DFT results

diamond cubic Si (Fd-3m), Ag on Si's site, net spin 1 μB at charge 0 and 2 μB at charge -1 by DD-r2SCAN (remark: the spin is unsure; other motions may carry the capture; such barriers missed their lab check, and real ones can be far lower) => ΔEb for h⁺ capture (Marcus), initial charge state -1 0.82 eV